Calculated properties

Task: estimate the EAM (force field) result for Ni$_{2}$Pd$_{3}$Co$_{2}$ [R3m].
Answer: bulk modulus K 169 GPa

Task: estimate the PET-OMat-S (machine-learned potential) result for FePt4Co4 [I4/mmm].
Answer: bulk modulus K 124 GPa

Q: What does HSE06 hybrid DFT give for CoTaGe$_{2}$ [P4/nmm]?
A: The bulk modulus K is 187 GPa.

Q: What does PET-OMAD-S (machine-learned potential) give for Hg$_{3}$Sn$_{2}$Se$_{2}$Te$_{3}$ [C2/m]?
A: The bulk modulus K is 52 GPa.